revPBE run on trigonal tellurium (space group P3221, #154) (remark: doubtful: the differences between the cells may be largely numerical noise or rounding) finished: lowest q = 0 optical phonon frequency ν_opt (minus sign if imaginary) = 82.08 1/cm
MACE-MPA-0+D3(BJ) (machine-learned potential) run on trigonal elemental selenium, -2.4% biaxial strain in the (0001) plane (remark: doubtful: it relaxed to a cell whose proportions differ from the given one's by over 8%) finished: lowest q = 0 optical phonon frequency ν_opt (minus sign if imaginary) = 86.94 1/cm